Q: What does RPBE at r²SCAN's lattice give for the P–vacancy complex (PGe–VSi) in zinc blende GeSi in No. 216 (ordered alloy, charge state +1, C_3v symmetry)?
A: The mean P–Si distance over 3 neighbors of the defect P atom in a 64-site cell with one k-point is 2.316 Å.

Q: What does r2SCAN give for the Cl interstitial (Clᵢ) in CTa₂ in No. 164 (Cl on the C site with the host atom pushed off it, p(HCl) = p(H₂) = 1 bar, assuming no compound formation) (remark: not checked against measurements; the lowest interstitial has a host atom off its site, which may take a high barrier to reach; in the undisturbed crystal it would dissolve less, bind to vacancies more strongly and perhaps move faster)?
A: The log₁₀ solubility of Cl (Cl/host atomic ratio) at 100 °C is -81.4, the log₁₀ solubility of Cl (Cl/host atomic ratio) at 400 °C is -47.2 and the log₁₀ solubility of Cl (Cl/host atomic ratio) at 800 °C is -31.3.

Q: What does LAK with a full core hole on r²SCAN geometries give for an O atom (neighbours Ga at 1.81 Å (which has 5 O), Ga at 1.89 Å (5 O), Ga at 1.95 Å (5 O)) in amorphous In-Ga-Zn oxide (In:Ga:Zn = 1:4:1) (defect-free, quenched sample 8, 1 eV broadening, energy scale calibrated to ZnO's measured peak) (remark: not checked against measurements; a learned potential made the glass)?
A: The O K-edge absorption cross section at the 1st of 3 peaks is 0.81 Mb, the O K-edge XAS intensity at the top of peak 2 of 3 (as a cross section) is 0.96 Mb and the O K-edge NEXAFS cross section at the 3rd of 3 maxima is 0.76 Mb.

Task: estimate the transition-state theory with Eckart tunneling on PW6B95-D3(BJ)//ωB97X-D3(BJ) result for the gas-phase addition reaction of OsO₄ with HBr giving OsO₃(OH)Br (remark: not checked against measurements; may be far slower at low pressure).
Answer: base-10 logarithm of the limiting high-pressure rate constant k∞ in cm³ molecule⁻¹ s⁻¹ at 100 °C -23.9, base-10 logarithm of the limiting high-pressure rate constant k∞ in cm³ molecule⁻¹ s⁻¹ at 200 °C -21.5, base-10 logarithm of the limiting high-pressure rate constant k∞ in cm³ molecule⁻¹ s⁻¹ at 300 °C -19.9 and base-10 logarithm of the limiting high-pressure rate constant k∞ in cm³ molecule⁻¹ s⁻¹ at 400 °C -18.7

Task: estimate the HSE06 ΔSCF on r²SCAN+rVV10 geometries result for a Si atom (bonded to 3 C and Cl) of intact adsorbed SiMe3Cl on clean anatase TiO₂(101) surface (areal coverage of 0.86 per square nanometer) (remark: its lab check passed, but had no case like this; at best metastable, as a reacted form is lower).
Answer: Si 2p3/2 BE (vs. E_vac of the adsorbate-free surface, one-point calibration to experiment) 106.88 eV

Q: What does optB88-vdW//rev-vdW-DF2 give for COOH* on C₆H₆-precovered Mo(110), 1.7 C₆H₆ nm⁻² (lateral cell area: 1.75 nm²) (remark: the same calculation in rev-vdW-DF2 missed its lab check on clean surfaces)?
A: The reaction energy to form it from the gases H₂O, CH₄ and H₂ is 0.43 eV.

Task: estimate the r2SCAN result for Ta diffusion along the coincidence interface of Mo(001) with TiN(001) (8:9 lattice match, 45° rotation, strains of -0.7% and -0.7% in TiN) (remark: this method missed its lab check; an idealized interface).
Answer: activation enthalpy of diffusion in the [010] direction, including any defect formation enthalpy 2.76 eV and activation enthalpy of diffusion in the [1̄00] direction, including any defect formation enthalpy 2.76 eV

Task: estimate the r²SCAN on HSE06 geometries result for the F–Li complex (FN–LiGa) in wurtzite GaN in No. 186 (charge +1, spin 1/2, about Cs symmetry, nucleus: Li with 3 N at 1.92 to 2.37 Å and 1 F at 2.07 Å, part of the defect, 2.37 Å from the atom with the most spin).
Answer: contact hyperfine coupling to the lithium-7 nucleus -8.64 MHz, dipolar HFCC A_dip of ⁷Li (A∥ = A_iso + 2A_dip) 2.37 MHz, ⁷Li quadrupolar coupling constant CQ 0.40 MHz and N↑ − N↓ in the atom's Voronoi cell 0.021 electrons